Computed values

crystal; symmetry; case; method; mean atomic volume [Å3/atom]
B3AlP3As; P3m1; -; GFN1-xTB (tight binding); 14.5
Ga3NPAs; P3m1; -1.2% biaxial strain in the (11-20) plane; PET-OMat-S (machine-learned potential); 18.3